Relaxed structures from a DFT study of interstitial H near the interface of amorphous Al2O3 on monolayer MoS2

They can include metastable forms and reference structures, such as a clean host or a free molecule. Learned potentials proposed many of the starting structures, and made any amorphous part.

A periodic cell (Al60H8Mo16O94S32), relaxed in r2SCAN+rVV10:
210
Lattice="12.6898 0 0 0 10.9897 0 0 0 19.6064" pbc="T T T"
S 3.672 1.577 1.524
S 6.842 1.577 1.529
S 10.009 1.576 1.536
S 2.079 4.326 1.537
S 5.257 4.322 1.526
S 8.425 4.324 1.528
S 11.603 4.326 1.521
S 0.497 7.076 1.506
S 3.684 7.064 1.514
S 6.842 7.069 1.531
S 10.002 7.081 1.525
S 2.1 9.814 1.531
S 5.266 9.816 1.521
S 8.426 9.819 1.532
S 11.569 9.819 1.542
S 0.468 1.583 1.601
Mo 2.091 0.662 3.086
Mo 5.255 0.659 3.084
Mo 8.422 0.66 3.091
Mo 11.583 0.652 3.107
Mo 0.493 3.43 3.11
Mo 3.671 3.408 3.087
Mo 6.841 3.408 3.09
Mo 10.017 3.417 3.086
Mo 5.256 6.149 3.088
Mo 2.089 6.166 3.072
Mo 8.427 6.153 3.086
Mo 11.6 6.165 3.068
Mo 0.486 8.901 3.069
Mo 3.686 8.889 3.075
Mo 6.846 8.903 3.089
Mo 10.005 8.905 3.1
S 3.671 1.573 4.639
S 6.836 1.576 4.649
S 10.006 1.587 4.647
S 2.091 4.35 4.643
S 5.254 4.318 4.65
S 8.429 4.322 4.649
S 11.596 4.357 4.63
S 0.498 7.076 4.63
S 3.671 7.067 4.642
S 6.842 7.069 4.648
S 10.015 7.069 4.643
S 2.083 9.793 4.603
S 5.256 9.817 4.642
S 0.495 1.58 4.655
S 8.422 9.821 4.658
S 11.603 9.808 4.654
H 1.817 10.741 6.56
H 8.297 6.987 6.877
H 8.931 2.116 7.101
H 3.114 2.433 7.304
O 2.146 0.021 7.429
O 2.146 2.746 7.353
O 11.249 3.619 7.373
O 10.448 9.252 7.673
O 12.241 0.738 7.832
O 4.641 2.162 7.771
O 11.538 6.688 7.761
O 8.463 6.975 7.832
O 0.662 8.973 7.833
O 9.35 1.726 7.875
O 0.975 5.434 8.038
O 6.609 4.657 8.145
O 3.803 4.896 8.092
Al 1.228 1.423 8.215
Al 11.14 2.118 8.188
Al 11.9 4.992 8.153
Al 11.914 9.963 8.211
Al 0.688 7.231 8.301
O 2.654 7.661 8.331
Al 10.147 7.683 8.279
O 4.444 10.022 8.323
Al 5.189 3.704 8.437
Al 2.149 4.188 8.438
Al 2.424 9.476 8.433
O 5.553 7.222 8.548
Al 5.073 0.723 8.667
Al 7.057 6.19 8.725
Al 3.9 6.512 8.785
O 6.742 1.199 9.142
O 0.375 2.858 9.228
Al 5.412 8.843 9.24
Al 8.479 1.504 9.426
O 2.27 1.232 9.629
O 11.467 4.949 9.889
O 10.771 1.993 9.954
O 0.183 7.383 10.014
O 10.036 7.454 10.026
O 11.926 9.948 9.998
O 2.548 3.904 10.133
O 6.76 9.492 10.091
O 9.276 0.096 10.181
O 5.165 3.448 10.23
O 2.034 9.777 10.187
O 4.732 0.602 10.469
O 3.714 6.226 10.547
O 7.506 6.387 10.455
Al 1.568 2.521 10.63
O 7.96 2.666 10.67
Al 11.714 3.358 10.664
O 4.487 8.686 10.722
Al 11.141 0.327 10.828
Al 11.471 6.521 10.813
Al 2.971 0.248 10.934
Al 6.143 1.995 10.885
Al 0.532 8.928 10.891
Al 8.05 10.215 11.014
Al 3.948 4.516 11.134
O 0.072 0.935 11.404
Al 8.878 7.299 11.42
Al 3.418 7.64 11.642
Al 5.414 10.094 11.579
O 0.431 3.298 11.833
O 6.899 0.31 11.893
Al 6.771 5.749 11.921
O 10.515 3.618 12.025
O 2.538 1.756 12.093
Al 8.805 3.207 12.089
O 1.745 7.995 12.119
O 8.698 8.989 12.096
O 10.161 6.324 12.179
O 12.519 5.751 12.261
O 12.038 8.436 12.314
O 5.275 5.03 12.372
O 3.755 10.396 12.361
O 10.595 10.819 12.522
O 2.86 4.398 12.645
O 5.813 2.364 12.651
O 7.713 4.448 12.707
Al 0.732 1.565 12.894
O 5.997 9.066 12.905
O 7.686 6.939 12.951
Al 0.995 4.453 13.102
Al 10.935 4.987 13.108
Al 0.489 7.184 13.129
O 8.809 1.835 13.181
O 4.024 7.191 13.296
Al 10.813 9.239 13.314
Al 7.069 1.25 13.579
Al 3.201 2.731 13.63
Al 10.282 1.062 13.727
O 1.419 0.056 13.77
Al 6.026 3.843 13.776
Al 7.622 8.861 13.77
Al 3.146 10.767 13.902
Al 3.436 5.635 14.02
O 11.976 1.559 14.079
O 1.459 2.864 14.133
O 1.569 5.913 14.122
Al 8.146 5.703 14.181
Al 5.006 8.382 14.2
O 12.19 4.363 14.308
O 9.656 4.754 14.341
O 9.539 8.622 14.484
O 3.757 1.275 14.597
O 4.283 3.937 14.568
O 7.193 10.757 14.596
O 12.07 7.144 14.667
O 6.873 2.594 14.812
O 11.766 9.73 14.824
O 6.609 5.224 14.875
O 3.762 9.471 14.98
O 6.502 8.157 15.101
Al 0.3 10.938 15.097
O 9.81 0.363 15.238
Al 12.582 2.81 15.377
Al 0.062 5.598 15.676
Al 10.257 7.101 15.712
O 3.735 6.05 15.762
O 8.595 6.54 15.756
Al 12.62 8.331 16.02
Al 9.916 4.332 16.076
O 1.175 9.62 16.121
Al 10.012 9.752 16.103
O 10.809 2.796 16.232
O 0.504 1.276 16.261
Al 4.108 1.398 16.348
O 11.051 5.632 16.425
Al 7.11 10.949 16.434
O 0.674 4.074 16.489
Al 4.277 4.452 16.463
Al 6.992 2.707 16.584
O 0.933 6.905 16.631
Al 2.922 9.495 16.571
Al 9.874 1.368 16.691
Al 7.122 5.415 16.652
O 8.334 9.521 16.728
O 5.774 1.261 16.758
O 3.345 2.917 16.785
O 8.342 4.058 16.809
Al 7.06 8.235 16.787
O 10.973 8.345 16.761
O 8.167 1.38 17.059
O 5.872 4.095 17.082
Al 2.659 6.672 17.094
O 3.028 0.202 17.163
O 5.956 9.656 17.22
O 10.63 10.975 17.492
Al 1.98 3.716 17.574
O 6.759 6.786 17.636
O 3.195 8.208 17.621
Al 1.396 0.751 17.669
O 2.926 5.126 17.914
H 5.511 9.772 18.063
H 11.395 10.83 18.081
O 1.523 2.318 18.573
O 0.418 10.745 18.683
H 0.686 9.862 18.946
H 1.003 2.312 19.399

A periodic cell (Al120H17Mo32O188S64, net moment 1 μB), relaxed in HSE06+D3(BJ):
421
Lattice="12.6898 10.9897 0 -12.6898 10.9897 0 0 0 19.6064" pbc="T T T"
S 0.54 7.12 1.548
S 0.516 1.636 1.637
S -4.228 4.371 1.566
S -1.05 4.375 1.559
S 2.116 4.372 1.583
S -5.814 7.116 1.579
S -2.649 7.129 1.567
S 3.725 7.108 1.565
S 6.879 7.115 1.591
S -10.555 9.859 1.602
S -7.385 9.864 1.579
S -4.224 9.866 1.575
S -1.082 9.868 1.579
S 2.138 9.862 1.578
S 5.309 9.864 1.569
S 8.467 9.862 1.579
S -8.972 12.615 1.575
S -5.807 12.617 1.577
S -2.639 12.617 1.583
S 0.516 12.632 1.629
S 3.717 12.618 1.569
S 6.878 12.616 1.572
S 10.05 12.613 1.581
S -7.39 15.359 1.582
S -4.219 15.361 1.579
S -1.044 15.365 1.578
S 2.115 15.36 1.597
S 5.294 15.359 1.577
S -2.643 18.116 1.587
S 0.54 18.108 1.572
S 3.718 18.097 1.575
S -1.079 20.85 1.597
Mo -2.636 3.474 3.103
Mo 0.525 3.481 3.129
Mo 3.71 3.454 3.113
Mo -4.225 6.198 3.105
Mo -1.048 6.21 3.085
Mo 2.127 6.215 3.098
Mo 5.291 6.197 3.121
Mo -8.962 8.932 3.115
Mo -5.799 8.949 3.116
Mo 0.517 8.945 3.088
Mo 3.729 8.935 3.099
Mo -2.644 8.955 3.118
Mo 6.885 8.956 3.118
Mo 10.042 8.955 3.132
Mo -10.556 11.711 3.116
Mo -7.392 11.702 3.111
Mo -4.227 11.695 3.113
Mo -1.061 11.688 3.123
Mo 2.131 11.706 3.103
Mo 5.293 11.697 3.106
Mo 8.457 11.695 3.109
Mo 11.629 11.69 3.129
Mo -5.803 14.444 3.118
Mo 3.709 14.441 3.117
Mo 6.882 14.446 3.112
Mo -2.631 14.456 3.116
Mo 0.532 14.464 3.142
Mo -4.222 17.186 3.119
Mo -1.047 17.197 3.108
Mo 2.126 17.197 3.113
Mo 5.295 17.184 3.118
Mo 0.519 19.933 3.114
S -4.219 4.371 4.647
S -1.061 4.41 4.629
S 2.124 4.393 4.645
S -5.805 7.114 4.649
S -2.63 7.116 4.633
S 0.535 7.122 4.628
S 3.706 7.115 4.649
S 2.116 9.844 4.587
S -10.569 9.854 4.613
S -7.386 9.868 4.648
S -1.049 9.856 4.65
S 5.295 9.868 4.646
S -8.971 12.613 4.643
S -2.641 12.619 4.645
S 3.712 12.604 4.638
S 6.875 12.613 4.648
S 10.045 12.63 4.632
S -1.055 15.387 4.646
S 0.54 18.107 4.65
S 0.536 1.635 4.654
S 6.879 7.118 4.654
S -4.221 9.867 4.659
S 8.459 9.873 4.663
S -5.809 12.612 4.653
S 0.537 12.609 4.654
S -7.395 15.353 4.653
S -4.217 15.356 4.658
S 2.13 15.376 4.658
S 5.297 15.352 4.652
S -2.636 18.107 4.652
S 3.714 18.098 4.656
S -1.053 20.851 4.662
H 2.036 10.575 6.533
H -10.578 10.615 6.62
H -4.267 6.883 6.773
H 8.996 12.507 6.915
H -4.203 17.849 6.886
H -3.512 12.993 7.143
O -1.172 3.374 7.303
H 3.226 13.259 7.294
O 2.367 2.56 7.403
O 2.257 10.822 7.441
H -9.366 13.234 7.358
O 2.268 13.573 7.353
O -1.315 14.515 7.397
O -10.322 10.855 7.52
O -0.95 6.401 7.734
O -4.082 6.775 7.714
O -2.074 8.989 7.674
O 4.779 12.976 7.737
O -2.036 20.146 7.737
O -0.249 0.577 7.828
O 9.453 12.453 7.754
O -7.828 12.999 7.841
O -0.986 17.57 7.799
O -4.059 17.861 7.841
O 0.771 8.775 7.862
O -0.338 11.565 7.883
O -3.124 12.612 7.93
O 0.866 19.823 7.9
Al -1.471 1.879 8.04
O 6.696 15.487 8.017
O 4.017 4.754 8.085
O 1.184 5.237 8.069
O 3.925 15.73 8.082
O 1.118 16.289 8.07
Al -0.56 4.706 8.175
Al -2.363 7.392 8.198
Al -0.667 9.781 8.234
Al 1.347 12.232 8.183
O -5.878 15.517 8.162
Al -0.65 15.867 8.178
Al 1.408 1.273 8.282
Al 0.805 7.022 8.304
O 2.794 7.493 8.34
O 4.597 9.874 8.263
Al -1.328 13.036 8.27
Al 0.857 18.081 8.329
Al -2.375 18.573 8.287
Al -0.553 20.819 8.256
Al 2.388 4.03 8.426
Al 2.493 9.288 8.437
Al 5.312 14.525 8.373
Al 2.279 15.021 8.426
O 2.835 18.51 8.358
Al -10.064 9.323 8.496
O -8.009 9.866 8.466
Al -7.288 14.56 8.461
Al -5.481 5.997 8.61
O -6.969 7.089 8.58
O 5.704 7.069 8.552
Al 5.225 11.542 8.625
Al -7.374 11.568 8.733
Al -5.465 17.059 8.724
Al 4.054 6.364 8.789
Al 4.073 17.346 8.761
O 6.903 12.007 9.126
Al 5.508 8.696 9.197
O -5.722 12.065 9.2
O 0.441 13.697 9.184
O 0.617 2.661 9.282
Al -7.049 8.674 9.378
Al 8.682 12.342 9.378
Al -3.993 12.393 9.476
O 2.34 12.068 9.616
O -10.254 12.044 9.723
O -1.9 1.807 9.779
O -1.001 4.6 9.895
O -2.496 7.042 9.898
O -1.109 15.846 9.916
O 0.288 7.182 10.013
O 6.852 9.325 10.047
O -0.648 9.804 10.02
O -1.822 12.923 10.036
O 0.347 18.242 10.04
O -2.503 18.38 10.034
O 2.819 3.774 10.119
O 2.644 14.699 10.115
O -0.508 20.852 10.057
O 2.118 9.614 10.179
O 9.395 10.891 10.175
O -3.229 10.967 10.182
O 5.303 14.272 10.162
O -5.017 6.106 10.314
O -5.707 9.323 10.265
O -10.408 9.612 10.265
O -7.296 14.352 10.263
O 4.826 11.433 10.416
O -7.703 11.52 10.53
O 3.843 17.046 10.512
O -5.007 17.243 10.461
Al 1.847 2.448 10.644
O 3.887 6.095 10.557
Al 1.6 13.336 10.602
O 8.117 13.482 10.615
Al -0.751 2.935 10.674
Al -1.076 6.188 10.727
O 4.564 8.562 10.674
O -4.557 13.559 10.717
Al -0.919 14.291 10.746
Al 11.169 11.127 10.799
Al -1.413 11.203 10.821
Al 6.293 12.823 10.811
Al -1.082 17.427 10.814
O -7.913 8.486 10.898
Al 0.606 8.739 10.889
Al 3.054 11.083 10.888
Al -6.348 12.879 10.896
Al 0.752 19.756 10.918
Al 8.11 10.074 10.954
Al -9.421 11.092 10.959
Al -4.33 10.02 11.111
Al 4.068 15.32 11.07
Al 4.161 4.409 11.155
Al -3.642 7.016 11.325
O -0.143 1.108 11.422
O 0.2 11.84 11.369
Al -3.678 18.216 11.407
Al 5.473 9.972 11.515
Al 3.508 7.516 11.611
Al 3.598 18.422 11.633
Al -6.92 9.886 11.748
O 0.703 3.203 11.838
Al -5.754 5.487 11.775
O -3.41 8.716 11.832
O 6.986 11.137 11.838
O 0.524 14.182 11.823
Al -5.738 16.61 11.919
O -1.981 3.329 12.03
O -5.492 11.106 12.037
Al 8.978 13.988 12.036
O -2.361 6.046 12.085
O 1.838 7.832 12.097
O 8.724 8.89 12.083
O -9.99 12.587 12.134
O 2.622 12.598 12.07
Al -3.76 14.111 12.141
O -2.079 14.597 12.132
O 1.947 18.806 12.121
O -2.376 17.29 12.173
O -0.022 5.592 12.26
O -0.542 8.346 12.342
O 3.821 10.264 12.32
O 5.41 15.834 12.273
O -0.041 16.628 12.277
O -0.412 19.299 12.343
O 5.468 4.909 12.4
O -8.633 10.291 12.405
O 10.746 10.579 12.518
O -2.012 10.754 12.502
O 5.935 13.161 12.569
O 2.977 15.237 12.6
O 7.817 15.164 12.64
O 3.039 4.273 12.657
O -4.841 6.654 12.739
O -6.642 13.25 12.667
O -4.775 15.383 12.813
Al 0.824 1.515 12.861
O 7.776 6.871 12.937
O 6.021 8.961 12.862
Al 0.835 12.423 12.883
Al 1.136 4.364 13.108
Al -1.615 4.768 13.055
Al 0.546 7.072 13.108
Al -2.037 9.037 13.051
O 8.953 12.594 13.095
Al 1.107 15.305 13.095
Al -1.61 15.997 13.15
Al 0.692 18.024 13.136
O -6.342 8.945 13.174
O 4.121 7.064 13.268
O -3.749 12.791 13.272
O 4.173 18 13.307
Al -1.653 20.037 13.345
Al 7.206 12.068 13.492
Al 3.298 13.552 13.547
Al -5.478 12.172 13.648
Al 6.195 14.641 13.635
Al 7.638 8.822 13.662
O -11.169 10.931 13.675
O 1.478 10.914 13.748
Al 10.444 11.873 13.658
Al -2.28 11.953 13.725
Al -9.377 13.631 13.665
Al -9.427 10.729 13.838
Al -6.519 14.744 13.795
Al 3.203 10.642 13.853
Al 3.535 5.532 14.011
Al 3.573 16.426 13.957
O -0.566 1.399 14.097
O 1.584 2.759 14.15
Al -4.454 5.546 14.063
O 1.693 5.79 14.124
Al -7.63 8.292 14.14
O -0.603 12.454 14.059
O 1.568 13.736 14.101
O 1.729 16.743 14.1
Al 5.065 8.27 14.163
Al -4.468 16.743 14.224
O -0.385 4.221 14.306
O -2.936 4.596 14.26
O -0.4 15.257 14.334
O -3.175 8.552 14.449
O 4.449 14.702 14.432
O -2.907 19.334 14.447
O 7.349 10.573 14.507
O -2.831 16.11 14.501
O -0.524 7.011 14.644
O 3.82 12.127 14.561
O -8.825 12.177 14.63
O -8.263 14.819 14.586
Al -5.076 9.06 14.726
O 7.024 13.401 14.714
O -0.401 17.998 14.675
O -0.947 9.638 14.849
O -5.629 10.826 14.816
O 6.682 16.046 14.767
O -8.885 9.397 14.884
O 3.838 9.363 14.944
O -5.717 13.531 14.881
O -5.954 16.157 14.908
O -0.758 20.595 14.851
O 6.585 8.038 15.032
Al 0.334 10.798 15.059
Al -12.243 10.85 15.053
O 9.967 11.198 15.172
O -2.835 11.322 15.215
Al 0.017 2.693 15.376
Al 0.034 13.688 15.359
O -6.513 8.134 15.466
Al 0.117 5.495 15.662
O 3.859 5.944 15.741
O -4.096 6.37 15.674
Al -2.462 6.978 15.739
Al 0.233 16.482 15.7
Al -2.321 17.932 15.671
O 3.816 16.691 15.754
Al -2.673 4.178 15.984
Al -0.066 8.216 15.964
O 1.22 9.462 16.029
Al 10.247 9.615 16.045
Al -2.56 9.675 15.994
O -4.13 17.608 15.983
Al 0.082 19.196 16.02
Al -2.577 15.247 16.143
O 1.337 20.475 16.098
O 0.685 1.156 16.24
O -1.762 2.657 16.186
O 0.589 12.137 16.221
O -1.777 13.689 16.222
Al 4.553 15.139 16.201
Al 4.206 12.234 16.304
O -1.601 5.514 16.377
O -4.332 9.513 16.423
Al 7.269 10.778 16.372
Al -8.471 12.283 16.375
O 0.758 3.97 16.497
Al 4.365 4.343 16.451
Al -5.471 5.296 16.542
Al -9.633 9.385 16.474
Al 2.923 9.377 16.496
Al 7.156 13.521 16.477
O 0.842 14.945 16.463
O -1.462 16.541 16.522
O 0.996 6.797 16.619
Al 7.403 8.074 16.603
O 8.564 9.405 16.603
O 5.888 12.028 16.628
Al 10.011 12.204 16.62
Al -5.603 13.593 16.638
Al -5.447 16.249 16.63
O 1.176 17.832 16.612
O -4.236 3.921 16.719
O -1.707 8.214 16.729
Al -5.497 10.882 16.657
Al -2.73 12.26 16.688
O -1.56 19.175 16.732
O -9.237 13.8 16.791
O 3.5 13.81 16.76
O -4.195 14.99 16.798
O -6.832 12.19 16.908
Al 2.722 6.566 17.026
O 8.301 12.207 16.975
O 6.041 14.84 16.979
O 3.088 11.065 17.106
O -6.707 15.029 17.114
Al 2.855 17.439 17.072
Al -6.944 7.919 17.15
O -9.521 11.037 17.174
O -4.418 12.319 17.169
O -8.874 7.989 17.26
O 6.354 9.436 17.313
O 10.807 10.849 17.418
O -1.995 10.855 17.45
O 3.361 8.09 17.497
Al 2.074 3.612 17.569
O -6.248 6.453 17.595
O 6.797 6.692 17.639
H 5.447 9.385 17.611
Al 1.476 11.661 17.643
Al 2.15 14.641 17.59
O -6.606 9.631 17.684
Al -11.159 11.629 17.673
O 3.035 5.027 17.859
H -1.23 10.699 18.032
H 11.543 10.711 18.041
O 2.851 16.095 18.136
H 6.072 6.755 18.261
H -7.043 9.999 18.457
O 1.67 13.21 18.542
O 1.658 2.207 18.574
O -12.172 10.602 18.591
O 0.472 10.636 18.577
H 0.792 10.019 19.234
H 1.137 2.198 19.399
H 1.178 13.217 19.382
H 0.792 21.092 19.359
